Calculated properties

orthorhombic SrBr₂·H₂O (space group Pnma), (100) surface, top layer Br, then BrH, from the bulk band edges
functional: DFT (r2SCAN)
electron affinity: 2.1 eV

rhombohedral GaAl(BO₃)₂ (space group R3̄), (101̄4) surface, top layer 2 O, then GaAlB₂O₂, from the bulk band edges
functional: DFT (r2SCAN)
electron affinity: 2.6 eV

Ba4P2O (space group Cmce), (001) surface, ending in half a plane of Ba over Ba, from the bulk band edges
functional: r2SCAN+rVV10
electron affinity: 0.8 eV

BaBi2Se4 (space group Cmcm), (001) surface, ending in Se over Bi, from the bulk band edges
functional: r2SCAN+rVV10
electron affinity: 4.8 eV

Mg3ZnO4 (space group Pm-3m), (100) surface, ending in Mg2O2 over MgZnO2, from the bulk band edges
functional: hybrid DFT (HSE06)
electron affinity: 1.0 eV

CdZn4Te4Se (space group Imm2), (010) surface, ending in Te over Zn and CdSe, from the bulk band edges
functional: hybrid DFT (HSE06)
electron affinity: 3.7 eV

orthorhombic ordered In₀.₅Al₀.₅N (space group Pna2₁), (010) surface, top layer N, then InAl, from the bulk band edges
functional: hybrid DFT (HSE06)
electron affinity: 3.6 eV

orthorhombic LiCaSb (space group Pnma), (001) surface, top layer Ca, then Sb, from the bulk band edges
functional: DFT (r2SCAN)
electron affinity: 1.6 eV

orthorhombic ZnBeS₂ (space group Pna2₁), (100) surface, top layer ZnBeS₂, then ZnBeS₂, from the bulk band edges
functional: DFT (r2SCAN)
electron affinity: 2.5 eV

BaCN2 (space group R-3c), (10-10) surface, ending in N over Ba, from the bulk band edges
functional: DFT (r2SCAN)
electron affinity: 1.7 eV

monoclinic Ba(N₃)₂ (space group P2₁/m), (011) surface, top layer 4 N, then N, from the bulk band edges
functional: hybrid DFT (HSE06)
electron affinity: 1.7 eV

BaLaAgS3 (space group Cmcm), (011) surface, ending in Ag over S, from the bulk band edges
functional: hybrid DFT (HSE06)
electron affinity: 3.4 eV